First-principles data

La on the Hf site paired with W on the Hf site in monoclinic hafnium(IV) oxide (P2$_1$/c, No. 14) (charge 0, spin 1/2, about C1 symmetry, nucleus: La with 7 O at 2.25 to 2.44 Å, part of the defect, 3.36 Å from the atom with the most spin) was studied in r²SCAN on HSE06 geometries, where its net spin within the atom's Voronoi cell equals 0.001 electrons.